Crystal  Case  Functional  Remark  Molecular adsorption energy (negative if bound) [eV]
bare Cu(111)  tetrakis(dimethylamido)hafnium adsorbed on a full inhibitor layer of pyrrole (bound by pyrrole → C4H4N* + ½ H2; 4.0 per nm²), 1.48 nm² cell  optB88-vdW//r2SCAN+rVV10  not checked against measurements  -1.06